transition-state theory on rev-vdW-DF2//r²SCAN+rVV10 predicts that (cyclopentadienyl)trimethoxohafnium adsorbed on a full inhibitor layer of acetic acid (bound by AcOH → C2H3O2* + ½ H2; 6.7 per nm²) on bare Cu(111) (1.48 nm² cell, gas at 10 Pa) (remark: not checked against measurements; with estimated vibrations) has a log10 of the equilibrium fractional coverage by the intact molecule, ignoring reactions (250 °C) of -11.7.
transition-state theory on rev-vdW-DF2//r²SCAN+rVV10 gives bis(diethylamino)silane adsorbed on a full inhibitor layer of aniline (bound by aniline → C6H6N* + ½ H2; 2.7 per nm²), less one molecule per cell, on bare W(110) (1.48 nm² cell, gas at 10 Pa) (remark: not checked against measurements; with estimated vibrations) a log10 of the equilibrium fractional coverage by the intact molecule, ignoring reactions (250 °C) of 0.0.
transition-state theory on r²SCAN+rVV10 predicts that HfCl4 adsorbed on a full inhibitor layer of 1-hexene (bound by BuCHCH2 → C6H11* + ½ H2; 4.4 per nm²), less one molecule per cell, on bare ruthenium(0001) (surface cell area 1.57 nm², p = 10 Pa) (remark: not checked against measurements; it binds more strongly between the inhibitors; rates may be too high at low temperature; with estimated vibrations) has a log10 of the equilibrium fractional coverage by the intact molecule, ignoring reactions (250 °C) of -6.4.
transition-state theory on r²SCAN+rVV10 predicts that HfCl4 adsorbed on a full inhibitor layer of butanal (bound by butanal → C4H7O* + ½ H2; 5.4 per nm²) on bare platinum(111) (surface cell area 1.67 nm², p = 10 Pa) (remark: not checked against measurements; the adsorbed precursor has a lower state, perhaps behind a barrier; the reference layer relaxed to a lower form; with estimated vibrations) has a log10 of the equilibrium fractional coverage by the intact molecule, ignoring reactions (250 °C) of -9.6.
transition-state theory on optB88-vdW//r²SCAN+rVV10 predicts that tricarbonyl(trimethylenemethane)ruthenium adsorbed on β-Si3N4(0001) functionalized with Si-H (6.0 nm⁻²) and NH (6.0 nm⁻²) (surface cell area 1.50 nm², p = 10 Pa) (remark: not checked against measurements) has a log10 of the equilibrium fractional coverage by the intact molecule, ignoring reactions (250 °C) of -7.6.
transition-state theory on HSE06-D3(BJ)//r²SCAN+rVV10 gives H2 adsorbed on amorphous Ta2O5 with 4.7 OH per nm² after RuCpEt(CO)2 chemisorption by O-H* + RuCpEt(CO)2 → O-Ru(C5H5)(CO)2* + C2H6 (surface cell area 1.27 nm², p = 10 Pa) (remark: not checked against measurements; one patch of a glass that a learned potential made; the slab has a lower form) a log10 of the equilibrium fractional coverage by the intact molecule, ignoring reactions (250 °C) of -7.7.
transition-state theory on r²SCAN+rVV10 gives RuO4 adsorbed on a full inhibitor layer of (dimethylamino)dimethyl(octyl)silane (bound by SiMe2(nOct)(NMe2) + H* → SiC10H23* + C2H7N; 2.8 per nm²) on a-SiO2 slab with 4.1 surface OH per nm² (surface cell area 1.45 nm², p = 10 Pa) (remark: not checked against measurements; one patch of a glass that a learned potential made; the slab has a lower form; with estimated vibrations) a log10 of the equilibrium fractional coverage by the intact molecule, ignoring reactions (250 °C) of -5.9.
transition-state theory on HSE06-D3(BJ)//r²SCAN+rVV10 gives tetrakis(dimethylamido)molybdenum adsorbed on amorphous WO3, OH coverage 4.1 nm⁻² (native WOx model) (surface cell area 1.46 nm², p = 10 Pa) (remark: not checked against measurements; one patch of a glass that a learned potential made) a log10 of the equilibrium fractional coverage by the intact molecule, ignoring reactions (250 °C) of -6.5.
transition-state theory on r²SCAN+rVV10 gives H2 adsorbed on a full inhibitor layer of pivalic acid (bound by tBuCOOH → C5H9O* + O* + ½ H2; 2.6 per nm²) on bare Mo(110) (1.54 nm² cell, gas at 10 Pa) (remark: this method missed its lab check on layers' densities and losses) a log10 of the equilibrium fractional coverage by the intact molecule, ignoring reactions (250 °C) of -8.1.
transition-state theory on rev-vdW-DF2//r²SCAN+rVV10 predicts that dimethylbis(methylcyclopentadienyl)hafnium adsorbed on bare C54 TiSi2(001) surface (surface cell area 1.57 nm², p = 10 Pa) (remark: not checked against measurements; includes a rearrangement of the surface; the slab has a lower form) has a log10 of the equilibrium fractional coverage by the intact molecule, ignoring reactions (250 °C) of -0.5.
transition-state theory on optB88-vdW//r²SCAN+rVV10 gives H2O adsorbed on a full inhibitor layer of acetic acid (bound by AcOH → C2H3O2* + ½ H2; 6.8 per nm²) on bare Co(0001) (1.47 nm² cell, gas at 10 Pa) (remark: r2SCAN+rVV10 missed its lab check on layers' densities and losses) a log10 of the equilibrium fractional coverage by the intact molecule, ignoring reactions (250 °C) of -7.1.
transition-state theory on rev-vdW-DF2//r²SCAN+rVV10 gives tetrakis(dimethylamido)hafnium adsorbed on a full inhibitor layer of 3-hexyne (bound by hexyne + H* → C6H11*; 2.7 per nm²), less one molecule per cell, on amorphous MoO3 surface bearing 4.1 OH groups per square nanometer, a model of the native oxide on Mo metal (surface cell area 1.46 nm², p = 10 Pa) (remark: not checked against measurements; one patch of a glass that a learned potential made; with estimated vibrations) a log10 of the equilibrium fractional coverage by the intact molecule, ignoring reactions (250 °C) of -7.0.
transition-state theory on HSE06-D3(BJ)//r²SCAN+rVV10 gives HfCl4 adsorbed on a full inhibitor layer of butylphosphonic acid (bound by BuPO3H2 → PC4H10O3* + H*; 2.8 per nm²) on w-CoO(0001) with a bridging OH density of 5.7 × 10¹⁴ cm⁻² (Co native oxide model) (surface cell area 1.40 nm², p = 10 Pa) (remark: not checked against measurements; it binds more strongly between the inhibitors; with estimated vibrations) a log10 of the equilibrium fractional coverage by the intact molecule, ignoring reactions (250 °C) of 0.0.
transition-state theory on HSE06-D3(BJ)//r²SCAN+rVV10 predicts that H2 adsorbed on amorphous Al2O3 with 7.2 OH per square nanometre, following O-H* + MoO2Br2 → O-MoO2Br* + HBr (surface cell area 1.11 nm², p = 10 Pa) (remark: not checked against measurements; one patch of a glass that a learned potential made; the slab has a lower form) has a log10 of the equilibrium fractional coverage by the intact molecule, ignoring reactions (250 °C) of -7.6.
transition-state theory on HSE06-D3(BJ)//r²SCAN+rVV10 gives tricarbonyl(trimethylenemethane)ruthenium adsorbed on H/Ge(100)-(2×1) at one H per dimer atom (surface cell area 1.28 nm², p = 10 Pa) (remark: not checked against measurements) a log10 of the equilibrium fractional coverage by the intact molecule, ignoring reactions (250 °C) of -8.6.
transition-state theory on optB88-vdW//r²SCAN+rVV10 gives tricarbonyl(cycloheptatriene)molybdenum adsorbed on bare cubic TaN(100), distorted (1.54 nm² cell, gas at 10 Pa) (remark: not checked against measurements; a structure isn't fully relaxed; its electronic state is in doubt; the adsorbed molecule has a nearly broken bond; the ideal slab's distortion is peculiar to this cell) a log10 of the equilibrium fractional coverage by the intact molecule, ignoring reactions (250 °C) of 0.0.
transition-state theory on r²SCAN+rVV10 gives MoOCl4 adsorbed on Cl/Si(100)-(2×1) at one Cl per dimer atom (surface cell area 1.18 nm², p = 10 Pa) (remark: not checked against measurements) a log10 of the equilibrium fractional coverage by the intact molecule, ignoring reactions (250 °C) of -9.1.
transition-state theory on HSE06-D3(BJ)//r²SCAN+rVV10 gives Mo(CO)6 adsorbed on Si0.5Ge0.5(100) surface in which each Si–Ge dimer has OH on Si and H on Ge, with the OH alternating between the two sides of the row (surface cell area 1.22 nm², p = 10 Pa) (remark: not checked against measurements; one random arrangement of the alloy) a log10 of the equilibrium fractional coverage by the intact molecule, ignoring reactions (250 °C) of -7.2.
transition-state theory on rev-vdW-DF2//r²SCAN+rVV10 gives H2 adsorbed on a full inhibitor layer of butylamine (bound by BuNH2 → C4H10N* + ½ H2; 5.6 per nm²) on clean (100)-oriented TiN surface (surface cell area 1.78 nm², p = 10 Pa) (remark: r2SCAN+rVV10 missed its lab check on layers' densities and losses) a log10 of the equilibrium fractional coverage by the intact molecule, ignoring reactions (250 °C) of -10.5.
transition-state theory on rev-vdW-DF2//r²SCAN+rVV10 predicts that tricarbonyl(trimethylenemethane)ruthenium adsorbed on a full inhibitor layer of pyridine (bound by pyridine → pyridine*; 1.9 per nm²), less one molecule per cell, on amorphous RuO2 film on Ru(0001) bearing 3.8 OH/nm² (model of the native oxide on Ru) (surface cell area 1.57 nm², p = 10 Pa) (remark: not checked against measurements; its electronic state is in doubt; one patch of a glass that a learned potential made; with estimated vibrations) has a log10 of the equilibrium fractional coverage by the intact molecule, ignoring reactions (250 °C) of -5.9.
transition-state theory on r²SCAN+rVV10 gives tricarbonyl(trimethylenemethane)ruthenium adsorbed on a full inhibitor layer of aniline (bound by aniline + OH* → C6H6N* + H2O; 3.3 per nm²) on hexagonal-phase La2O3(0001) hydroxylated to 10.0 OH groups/nm² (surface cell area 1.20 nm², p = 10 Pa) (remark: not checked against measurements; the slab has a lower form; the surface has many forms, and lower ones may exist; with estimated vibrations) a log10 of the equilibrium fractional coverage by the intact molecule, ignoring reactions (250 °C) of -7.7.
transition-state theory on optB88-vdW//r²SCAN+rVV10 predicts that H2 adsorbed on amorphous HfO2 with adsorbed O-Ru(C6H6)(chd·H)* (OH density 6.7 per nm²) from the addition of Ru(C6H6)(chd) to O-H* with no gas-phase byproduct (surface cell area 1.19 nm², p = 10 Pa) (remark: not checked against measurements; one patch of a glass that a learned potential made) has a log10 of the equilibrium fractional coverage by the intact molecule, ignoring reactions (250 °C) of -6.9.
transition-state theory on r²SCAN+rVV10 predicts that bis(ethylcyclopentadienyl)ruthenium adsorbed on a full inhibitor layer of aniline (bound by aniline → aniline*; 1.3 per nm²) on bare iridium(111) (surface cell area 1.59 nm², p = 10 Pa) (remark: not checked against measurements; with estimated vibrations) has a log10 of the equilibrium fractional coverage by the intact molecule, ignoring reactions (250 °C) of -1.9.